Simulation summary

Compound; Space group; System; Method; IP [eV]
C₁₈H₆Ca₃O₁₂(10-14) slab; R-3, No. 148; top layer O (out of CaO), then HCO (out of H₂C₄O), half a layer of C₄O₂, HC₃ (out of H₂C₄O), Ca (out of CaO) and 2 C, from the bulk band edges; HSE06 hybrid DFT; 7.91
Ba2CaCu2HgO6; P4/mmm; (001) surface, ending in Hg over O, from the bulk band edges; r2SCAN meta-GGA; 4.76
CuMnVO₄(010) slab; Cmcm, No. 63; top layer half a layer of O, then Cu, V, 2 O, 2 Mn, 2 O, V, Cu and 4 O, from the bulk band edges; HSE06 hybrid DFT; 6.50
orthorhombic perovskite BaPuO₃(001) slab; -; top layer 2 O, then O, from the bulk band edges; r2SCAN meta-GGA; 3.76
Ba4MgSi2N6; Fddd; (011) surface, ending in Ba over Ba and N, from the bulk band edges; r2SCAN meta-GGA; 1.86
AlCr₃VS₈(12-32) slab; R3m, No. 160; top layer S, then CrS (out of Cr₂S₃), VS₂ (out of CrVS₄) and Al, from the bulk band edges; HSE06 hybrid DFT; 6.66
C₂₂H₂₀CuN₄O₆(110) slab; P-1, No. 2; top layer H (out of C₂H), then 2 H (out of C₂H₃), C (out of CH₂), H (out of OH₂), OH (out of OH₂), C, C, H, O, 2 H (out of CH₂), C₂H (out of C₂H₃), C₂H, 2 C (out of C₂H) and CN, from the bulk band edges; HSE06 hybrid DFT; 6.45
CuSbS₃(01-12) slab; R-3, No. 148; top layer S, then Sb, from the bulk band edges; HSE06 hybrid DFT; 5.95